{"compound": "Co₁₃Ga₃", "space_group": "No. 38", "system": "dilute solid solution of antimony", "method": "r²SCAN", "solution enthalpy ΔH_sol of antimony [eV]": 1.00, "dissolution energy of antimony at saturation [eV]": 1.19, "Sb solute misfit volume ΔV [Å³]": 7.4}
{"compound": "Nb₄MoSn₂Si", "space_group": "No. 140", "system": "(3 2 1) slab", "method": "r²SCAN", "vacuum work function [eV]": 4.3}
{"compound": "AgCd₂InS₄", "space_group": "No. 8", "system": "(0 1 0) slab", "method": "r²SCAN+rVV10", "specific surface energy [J/m^2]": 0.5}
{"compound": "θ-CuGa₂", "space_group": "No. 123", "system": "(0 0 1) slab, slab: large", "method": "r²SCAN", "E_ads(H) from r2SCAN [eV]": -0.10}
{"compound": "Gd₃(BO₃)₂F₃", "space_group": "No. 15", "system": "(3 1 0) slab", "method": "r²SCAN", "IP [eV]": 7.0}
{"compound": "monoclinic AlNbO₄", "method": "r²SCAN+rVV10", "volume [A^3/atom]": 12}
{"compound": "Y3Cu2Al7", "space_group": "R-3m", "system": "(0001) surface", "method": "r²SCAN", "specific surface energy [J/m^2]": 1.5}
{"compound": "Pr₃GaO₆", "space_group": "No. 36", "method": "r²SCAN", "remark": "4f moments left out", "total magnetic moment per atom [μB/atom]": 0.0}
{"compound": "Cs2SiAs2", "space_group": "Ibam", "method": "HSE06", "theoretical smallest direct gap [eV]": 2.23}
{"compound": "Y₉Ga₅S₂₁", "space_group": "No. 146", "method": "r²SCAN", "ΔEf [eV per atom]": -1.8}
{"compound": "Ni₂₇GaSi₂₆", "space_group": "No. 221", "system": "(1 1 0) slab, without spin polarization", "method": "r²SCAN", "specific surface energy [J/m^2]": 0.6}
{"compound": "Bi3In3Se8", "space_group": "R-3m", "system": "(11-20) surface", "method": "r²SCAN+rVV10", "vacuum work function [eV]": 4.5}